| crystal | space group | system | measured | theory | result |
|---|---|---|---|---|---|
| MnFe2Al3 | P4/mmm | at 4 GPa | - | DFT (PBEsol) | cell length a 2.829 angstrom; unit cell dimension c 8.688 angstrom; theoretical density 5.912 g/cm^3; average nearest-neighbor distance 2.446 angstrom; shortest Mn–neighbor distance in the first coordination shell 2.539 angstrom; distance from Mn to its farthest first-shell neighbor 2.929 angstrom |
| SrNb2O6 | C2/m | - | SrNb2O6 (monoclinic, P21/c): density 5.11 g/cm³ (298 K) | r2SCAN meta-GGA | cell length a 9.989 angstrom; lattice parameter b 3.869 angstrom; unit cell dimension c 7.540 angstrom; theoretical density 4.630 g/cm^3; average nearest-neighbor distance 1.937 angstrom; lattice parameter β (conventional cell) 114.6 ° |
| RaPdO3 | P63mc, #186 | - | - | r2SCAN meta-GGA | cell length a 5.857 angstrom; unit cell dimension c 5.323 angstrom; theoretical density 7.991 g/cm^3; average nearest-neighbor distance 2.189 angstrom; average distance between Ra and its 9 nearest neighbours 2.943 angstrom |
| Sr4ZnIn | P4/mmm | - | - | r2SCAN meta-GGA | cell length a 4.011 angstrom; unit cell dimension c 14.57 angstrom; theoretical density 3.761 g/cm^3; average nearest-neighbor distance 3.433 angstrom |
| Ru2PtAl3 | Cmmm | at 1.5 GPa | - | r2SCAN meta-GGA | cell length a 4.179 angstrom; lattice parameter b 12.57 angstrom; unit cell dimension c 3.056 angstrom; theoretical density 9.889 g/cm^3; average nearest-neighbor distance 2.563 angstrom; shortest Al–neighbor distance in the first coordination shell 2.552 angstrom |
| In2Al3N5 | R-3m, #166 | at 5 GPa | - | r2SCAN meta-GGA | cell length a 3.010 angstrom; unit cell dimension c 37.42 angstrom; theoretical density 6.458 g/cm^3; average nearest-neighbor distance 2.099 angstrom; shortest N–neighbor distance in the first coordination shell 2.054 angstrom; distance from N to its farthest first-shell neighbor 2.262 angstrom |
| Ca3SnSe4 | P4/mmm, #123 | at 0.5 GPa | - | HSE06 hybrid DFT | cell length a 4.205 angstrom; unit cell dimension c 11.94 angstrom; theoretical density 4.366 g/cm^3; average nearest-neighbor distance 2.968 angstrom; shortest Se–neighbor distance in the first coordination shell 2.960 angstrom; distance from Se to its farthest first-shell neighbor 3.008 angstrom |
| Cu2Al2SeS3 | C2, #5 | -1% uniaxial strain along [010] | - | HSE06 hybrid DFT | cell length a 11.93 angstrom; lattice parameter b 5.352 angstrom; unit cell dimension c 5.439 angstrom; theoretical density 3.814 g/cm^3; average nearest-neighbor distance 2.295 angstrom; shortest Se–neighbor distance in the first coordination shell 2.379 angstrom |
| Ca3GeS4 | Pmm2, #25 | - | - | HSE06 hybrid DFT | cell length a 3.962 angstrom; lattice parameter b 11.33 angstrom; unit cell dimension c 4.040 angstrom; theoretical density 2.941 g/cm^3; average nearest-neighbor distance 2.743 angstrom |
| LaYTl2S4 | P2/m, #10 | +1.6% biaxial strain in the (001) plane | - | r2SCAN meta-GGA | cell length a 7.308 angstrom; lattice parameter b 4.213 angstrom; unit cell dimension c 7.755 angstrom; theoretical density 5.601 g/cm^3; average nearest-neighbor distance 2.925 angstrom; shortest S–neighbor distance in the first coordination shell 2.779 angstrom |
| MgScTi2N | P4/mmm, #123 | - | - | r2SCAN meta-GGA | cell length a 4.205 angstrom; unit cell dimension c 4.445 angstrom; theoretical density 3.782 g/cm^3; average nearest-neighbor distance 2.301 angstrom |
| MgPbSn4Se6 | P2/m, #10 | - | - | r2SCAN meta-GGA | cell length a 7.374 angstrom; lattice parameter b 4.224 angstrom; unit cell dimension c 10.30 angstrom; theoretical density 6.106 g/cm^3; average nearest-neighbor distance 2.898 angstrom; lattice parameter β (conventional cell) 90.39 ° |